crystal, symmetry, case, method, remark, result
PtV₂S₆, C2/m, -, HSE06+D3(BJ), -, DOS within ~0.2 eV of EF 0.122 states/eV per atom
YRhGa, Pnma, "(010) surface, 6.4 Å film", DFT (r2SCAN), -, DOS within ~0.2 eV of EF 0.522 states/eV per atom
MgAuIn, -, "(110) film, about 9 Å thick, with Hg for the outermost Au", DFT (PBEsol), -, DOS within ~0.2 eV of EF 0.470 states/eV per atom
BaCo₂Ge₂(100) surface, I4/mmm, 9.9 Å slab, DFT-LDA, -, DOS within ~0.2 eV of EF 0.788 states/eV per atom
NbRh(101) surface, P4/mmm, 9.1 Å slab, WC, -, DOS within ~0.2 eV of EF 0.988 states/eV per atom
HfAsP, P4/nmm, "(100) surface, 10.7 Å film", DFT (r2SCAN), doubtful, DOS within ~0.2 eV of EF 0.377 states/eV per atom
IrCo₄Ni₃(112̄0) surface, P3m1, 5.1 Å slab, DFT (PBEsol), -, DOS within ~0.2 eV of EF 1.497 states/eV per atom; DOS spin polarization near EF -57.27 %; maximum site-projected spin moment 1.919 Bohr magnetons
Mg5Rh6Bi, Cmmm, "(010) surface, 19.8 Å film", DFT (r2SCAN), -, DOS within ~0.2 eV of EF 0.398 states/eV per atom
TiNi₅Cu₂(100) surface, I4/mmm, 5.4 Å slab, r2SCAN+rVV10, -, DOS within ~0.2 eV of EF 0.847 states/eV per atom
SrY₄In₅, P4/mmm, -, hybrid DFT (HSE06), -, DOS within ~0.2 eV of EF 0.450 states/eV per atom
V₄Pd₅(001) surface, I4/mmm, 3.7 Å slab, hybrid DFT (HSE06), -, DOS within ~0.2 eV of EF 0.815 states/eV per atom
Sn₂Se₃, R3̄m, "atomically thin sheet, 1-layer slab", LDA (VWN), -, DOS within ~0.2 eV of EF 0.433 states/eV per atom
TiGe, -, "film, in (001) orientation,, approximately 9 Å thick, with Hf on the outermost Ti sites", MS1, -, DOS within ~0.2 eV of EF 0.349 states/eV per atom
ordered Cr₂In₀.₅Al₀.₅C(112̄0) surface, P6̄m2, 5.7 Å slab, DFT (r2SCAN), -, DOS within ~0.2 eV of EF 0.597 states/eV per atom; DOS spin polarization near EF 11.42 %; maximum site-projected spin moment 2.907 Bohr magnetons
Mo₅Ag(100) surface, P2/m, 8.0 Å slab, HISS, -, DOS within ~0.2 eV of EF 0.479 states/eV per atom
Sc5AsTe5, C2/m, "(100) surface, 18.1 Å film", hybrid DFT (HSE06), -, DOS within ~0.2 eV of EF 0.423 states/eV per atom